Simulation summary

With DFT-PBEsol, we obtain for Bi₂Ni (Pbcm) a calculated density of 11.32 g cm⁻³ and a DOS at the Fermi level of 0.52 per eV per atom.
Calculations on AgIn₂LiSe₄ (I4̄) with r2SCAN+rVV10 yield a calculated density of 5.13 g cm⁻³, an energy above the convex hull of competing phases of 0 meV per atom and an atomisation energy per atom of 3.37 eV atom⁻¹.
Calculations on KCrTi2O6 (P2/m) with r2SCAN+U yield a calculated density of 3.45 g cm⁻³ and an energy above the convex hull of competing phases of 64 meV per atom.
With DFT (r2SCAN), we obtain for Cs₂MgSi₄ (I222) a calculated density of 2.27 g cm⁻³, an energy above the convex hull of competing phases of 164 meV per atom and an atomisation energy per atom of 3.08 eV atom⁻¹.